the reaction Pt(CH3)3(Cp)* + O* → Pt(CH3)3* + cyclo[CH(O)CHCHCHCH]* on Pt(111) was studied in r2SCAN+rVV10//rev-vdW-DF2 (remark: the same calculation in rev-vdW-DF2 missed its lab check; only an estimate, as no saddle converged), where its transition-state energy relative to the separately adsorbed reactants equals 0.65 eV.
Within r²SCAN, an O atom (bonded to 3 Ga; 3.89 Å from the defect) at an O vacancy (charge +2; the missing O was bonded to 3 Ga; nearest metals Ga at 1.5 Å, Ga at 2.0 Å, Ga at 2.8 Å, Ga at 3.0 Å and Ga at 3.4 Å) in amorphous Ga-Zn mixed oxide with a molar Ga-to-Zn ratio of 5:1 (remark: such values missed their lab check; a learned potential made the glass) is found to have a ¹⁷O quadrupole coupling C_Q (eQV_zz/h) of 5.11 MHz and an electric-field-gradient (EFG) asymmetry η of 0.18.
An O atom (neighbours Zn at 2.01 Å (which has 4 O), Zn at 2.05 Å (4 O), Zn at 2.06 Å (4 O), In at 2.18 Å (5 O)) in amorphous In-Zn mixed oxide with a molar In-to-Zn ratio of 1:3 (defect-free, quenched sample 5, 1 eV broadening, energy scale calibrated to ZnO's measured peak) was studied in r2SCAN with half a core hole (remark: such values missed their lab check; a learned potential made the glass), where its O K-edge absorption onset at a cross section of 0.25 Mb equals 531.44 eV, its centroid energy of the O K-edge absorption spectrum between 528 and 548 eV equals 538.59 eV, its energy position of peak 1 of 3 in the O K-edge X-ray absorption near-edge structure equals 533.9 eV, its energy of the 2nd of 3 peaks in the O K-edge XANES equals 539.5 eV and its O K-edge XAS peak energy E_peak (3rd of 3) equals 543.7 eV.
Within DD-PBE0 on HSE06 geometries, gold on a lattice site next to bismuth on a lattice site in diamond cubic Si (charge -1, spin 1/2, about C1 symmetry, nucleus: Si with 3 Si at 2.32 to 2.36 Å and 1 Au at 2.38 Å, with the most spin) is found to have a site spin magnetisation (Voronoi-cell integration) of 0.185 electrons.
Within r²SCAN, Cl diffusion along the Σ27 (115)[1-10] symmetric tilt grain boundary in fcc Cu (remark: this method missed its lab check) is found to have a Cl–V pair migration energy along [1-10] (Cu sites) of 0.74 eV, a Cl–V pair migration energy along [55-2] (Cu sites) of 1.06 eV, a migration activation energy E_m of interstitial(cy) Cl parallel to [1-10] of 0.43 eV and a migration activation energy E_m of interstitial(cy) Cl parallel to [55-2] of 1.44 eV.
Fluorine at an interstitial site in alpha-quartz SiO2 (net spin 0 μB at charge +1 and 1 μB at charge 0, in a metastable form at charge +1) was studied in HSE06 (remark: the same atoms are lower as another defect; one vibration describes it poorly; from an extrapolated curve; such barriers missed their lab check, and real ones can be far lower), where its Marcus barrier for electron capture in charge state +1 equals 0.37 eV, its classical hole-capture energy barrier from the crossing of the configuration-coordinate curves, initial charge 0 equals 0.73 eV and its Marcus barrier for hole capture in charge state 0 equals 0.80 eV.
SiH2Cl2/anatase-TiO2(001), clean surface (coverage 0.78 per nm², intact) was studied in HSE06-D3//r2SCAN+rVV10 (remark: not checked against measurements; partly dissociated, with a bond stretched by over 18%; the real surface's reconstruction is left out; the surface is metastable, as it has a lower form; at best metastable, as a reacted form is lower in r2SCAN+rVV10), where its E_ads (negative for stable adsorption) equals -2.21 eV.
Within PBEsol, Cr segregant at the O-terminated Rh(111)/SiO2(0001) coincidence interface (SiO2 as α-quartz) (one solute atom per 0.81 nm², matched at 13:4 surface cells, rotated by 13.9°, SiO2 strained by -1.5% and -1.5%) (remark: not checked against measurements; an idealized interface, with no sites tried inside the SiO2) is found to have an E_seg,min (from a bulk Rh substitutional site, negative if bound) of -1.68 eV.